Calculated properties

[rev-vdW-DF2] an adlayer of EtCp on Rh(211), 1.78 nm² cell: work function of the adsorbate-covered surface at 2.2 per nm² = 3.75 eV, Δq_Bader per adsorbate (mean, negative for electron gain) at 2.2 nm⁻² = -0.23 e, work function of the adsorbate-covered surface at 2.8 per nm² = 3.66 eV, Δq_Bader per adsorbate (mean, negative for electron gain) at 2.8 nm⁻² = -0.25 e, work function of the adsorbate-covered surface at 3.4 per nm² = 3.63 eV, Δq_Bader per adsorbate (mean, negative for electron gain) at 3.4 nm⁻² = -0.27 e